Simulation summary

Calculations on the reaction Si(OEt)4 → Si(OEt)3* + OEt* (dissociative adsorption) on TiN(100) clean surface (periodic surface cell, 1.16 nm²) with RPBE//r2SCAN+rVV10 (remark: not checked against measurements) yield an adsorption energy before reaction (negative if bound) of 0.52 eV and a ΔE_rxn from the separated reactants to the product of 0.63 eV.
Calculations on the etch step (*N)2SiF2 + HCl(g) → (*N)SiClF2 + *NH (HCl breaking the Si-N back bond; once the site has reacted with 1 HF) on a-Si3N4 (NH2 areal density = 4.3 nm⁻², NH areal density = 4.3 nm⁻²) (cleavage of the 1.73 Å bond of the Si initially coordinated by F at 1.59 and 1.61 Å and N at 1.73 and 1.75 Å, cell area 1.16 nm²) with HSE06-D3(BJ)//r2SCAN+rVV10 (remark: not checked against measurements; a proton is already shared or passed in the adsorbed state; one patch of a glass that a learned potential made; one site of one small amorphous model; the surface is metastable, as it has a lower form) yield a reactant adsorption energy (negative if bound) of -0.96 eV.
With ωB97M-V//r2SCAN+rVV10, we obtain for the etch step *Ga + *PH2 + HBr(g) → *Ga-Br + PH3(g) (HBr turning PH2 into PH3; once the site has reacted with 2 HBr) on clean GaP(110) surface (1.25 nm^2 surface supercell) (remark: not checked against measurements) an adsorption energy before reaction (negative if bound) of -0.43 eV, a ΔE (separated reactants → separated products) of 0.49 eV, a ΔE_rxn (separated reactants → separated products, most favourable site found) of -0.96 eV and a reaction energy from the separated reactants to the adsorbed products, before desorption of -0.52 eV.
With rev-vdW-DF2//r2SCAN+rVV10, we obtain for the reaction O-AlMeCl* + H → O-AlMe* + HCl (ligand's removal by a hydrogen atom; following O-H* + AlMe2Cl → O-AlMeCl* + CH4; the grafted Al is bonded to one O and one OH of the surface) on α-cristobalite SiO2(101) at a hydroxyl coverage of 4.9 nm⁻² (one OH per silanol Si) (slab area 1.63 nm² per cell) (remark: not checked against measurements; no other adsorption site was searched) a reactant adsorption energy (negative if bound) of -0.08 eV.
With HSE06-D3(BJ)//r2SCAN+rVV10 with a CCSD(T) cluster correction, we obtain for the reaction GeH3(g) + H* → GeH4(g) (abstraction by a radical) at a surface Si atom on Si(111):H (periodic surface cell, 1.15 nm²) (remark: not checked against measurements) an adsorption energy before reaction (negative if bound) of -0.26 eV, an energy of the separated products relative to the separated reactants of -0.27 eV, a reaction energy from separated reactants to adsorbed products, before desorption of -0.47 eV and a desorption energy of the gaseous product of 0.20 eV.
Calculations on the etch step (*Ge)GeH(OH)2 + HF(g) → *GeH + GeHF(OH)2(g) (HF breaking the last Ge-Ge back bond) on Ge(111) with a monolayer of H (one on each outermost Ge atom) (supercell cross-section 1.25 nm²) with RPBE//r2SCAN+rVV10 (remark: not checked against measurements) yield a reactant adsorption energy (negative if bound) of -0.25 eV, a ΔE_rxn with reactants and products at infinite separation of -0.39 eV, a reaction energy from separated reactants to adsorbed products of -0.10 eV and a desorption energy of the gas-phase product of -0.29 eV.
Calculations on the ligand transfer F* + AlCl(CH3)2 → CH3* + AlFCl(CH3), which hands CH3 to a top Mg atom (originally bonded to 5 F; already with 1 CH3 in place of as many F) on MgF2(110) (1.58 nm² cell) with r2SCAN+rVV10 (remark: not checked against measurements) yield an adsorption energy before reaction (negative if bound) of -1.99 eV.
With ωB97M-V//r2SCAN+rVV10, we obtain for the reaction O-H* + Y(MeCp)3 → O-Y(MeCp)2* + MeCpH (first ligand exchange) on hydroxylated (111) surface of bixbyite-type Y2O3, bearing 3.1 bridging OH groups per square nanometre (periodic surface cell, 1.94 nm²) (remark: not checked against measurements) an adsorption energy before reaction (negative if bound) of -1.68 eV, an energy of the separated products relative to the separated reactants of -0.12 eV, a reaction energy ΔE, separated reactants → separated products, at the most favorable site found of -0.98 eV, a reaction energy from separated reactants to adsorbed products, before desorption of -1.11 eV and a desorption energy of the gaseous product of 1.00 eV.
With r2SCAN+rVV10, we obtain for the reaction O-H* + SnMe(NMe2)3 → O-SnMe(NMe2)2* + HNMe2 (first ligand exchange) on hydroxylated (111) surface of bixbyite-type In2O3, bearing 3.4 bridging OH groups per square nanometre (periodic surface cell, 1.78 nm²) (remark: not checked against measurements) an adsorption energy before reaction (negative if bound) of -1.75 eV, an energy of the separated products relative to the separated reactants of -1.17 eV, a reaction energy ΔE, separated reactants → separated products, at the most favorable site found of -1.83 eV, a reaction energy from separated reactants to adsorbed products, before desorption of -2.13 eV and a desorption energy of the gaseous product of 0.96 eV.
With r2SCAN+rVV10, we obtain for the reaction O-SnMe(NMe2)2* + H2O → O-SnMe(NMe2)(OH)* + HNMe2 (co-reactant's ligand exchange; following O-H* + SnMe(NMe2)3 → O-SnMe(NMe2)2* + HNMe2; the grafted Sn is bonded to one O and one OH of the surface) on hydroxylated rutile SnO2(110) with 4.7 on-top OH and 4.7 bridging OH per square nanometre (periodic surface cell, 1.29 nm²) (remark: not checked against measurements; sensitive to the slab's thickness) an adsorption energy before reaction (negative if bound) of -0.72 eV and an energy of the separated products relative to the separated reactants of -0.45 eV.
Calculations on the etch step *Al + *NH2 + HCl(g) → *Al-Cl + NH3(g) (HCl turning NH2 into NH3; once the site has reacted with 1 HCl) on AlN(10-10) surface with one OH on every surface Al atom and one H on every surface N atom (supercell cross-section 0.93 nm²) with r2SCAN+rVV10 (remark: not checked against measurements; the surface is metastable, as it has a lower form) yield a reactant adsorption energy (negative if bound) of -0.49 eV.
With r2SCAN+rVV10, we obtain for the ligand transfer F* + BCl3 → Cl* + BFCl2, which hands Cl to a top Hf atom (originally bonded to 6 F; already with 2 Cl in place of as many F) on HfF4 surface with (100) orientation (1.52 nm^2 surface supercell) (remark: not checked against measurements) an adsorption energy before reaction (negative if bound) of -0.32 eV.